With DFT (r2SCAN), we obtain for SnW7Ti2 [P4/mmm, tetragonal] an E_f of -0.07 eV atom⁻¹.
Calculations on BeSeO4 [I-4] with DFT (r2SCAN) yield an E_f of -1.43 eV atom⁻¹. Experiment gives BeSeO4 (phase not stated) a formation enthalpy of -892.4 kJ/mol (298 K).
Calculations on hafnium oxysulfide [C2/m, monoclinic] with r2SCAN+rVV10 yield an E_f of -2.67 eV atom⁻¹.
Calculations on epsilon-Cu3Sb [Pmmn] with DFT (r2SCAN) yield an E_f of 0.10 eV atom⁻¹. In experiments on Cu3Sb (phase not stated), the formation enthalpy is -2.5 kcal/mol (298 K).